formula; system; theory; remark; E(+2/+1) − E_V, with E_V of amorphous InGaZnO4 [eV]
O-vacancy defect near the interface of an amorphous SiO2 film on amorphous InGaZnO4 (model #2); 0.5 Å into the amorphous InGaZnO4 from interface 2; HISS; "one site in one model; one charge is only metastable; the defect moves or rebonds away from this site; a lower structure may be missing; the same calculation in HSE06 missed its lab check"; 5.29